Compound, System, Method, Remark, Quadrupole coupling C_Q of ¹⁷O [MHz], Field-gradient asymmetry η
amorphous InGaZnO4 of low density (5.24 g/cm³), "O atom (neighbours Ga at 1.86 Å (which has 3 O), In at 2.12 Å (5 O), In at 2.19 Å (5 O); 3.13 Å from the defect) at an O vacancy (charge 0; the missing O was bonded to 1 In, 1 Ga and 2 Zn; nearest metals Ga at 1.5 Å, In at 1.9 Å, Zn at 2.4 Å, Zn at 2.5 Å and Zn at 3.6 Å)", HSE06 on r2SCAN geometries, such values missed their lab check; a learned potential made the glass, 5.79, 0.38